Crystal & Method & Remark & Result \\
\hline
the reaction Zn(C2H5)* + MoO2Br2* → Zn(C2H5)Br* + MoO2Br* on Mo(110) & harmonic transition-state theory on optB88-vdW//rev-vdW-DF2 & the same calculation in rev-vdW-DF2 missed its lab check on barriers; only an estimate, as no saddle converged; a reactant or product has no intact minimum & base-10 logarithm of the per-site forward rate constant in s⁻¹ at 200 °C and unit coverages -0.6; base-10 logarithm of the per-site forward rate constant in s⁻¹ at 300 °C and unit coverages 1.6; base-10 logarithm of the per-site forward rate constant in s⁻¹ at 400 °C and unit coverages 3.1 \\
decomposition step of surface-bound cyclic CH(O)CHCHCHCHCH to cyclic CCH(O)CHCHCHCH plus adsorbed H on Ru(10-11) & harmonic transition-state theory on rev-vdW-DF2 & this method missed its lab check on barriers & log10 of the forward rate coefficient in s⁻¹ at 200 °C 7.3; log10 of the forward rate coefficient in s⁻¹ at 300 °C 8.3; log10 of the forward rate coefficient in s⁻¹ at 400 °C 9.1; log10 k$_b$ (s⁻¹ per site, unit coverages) at 300 °C 8.0 \\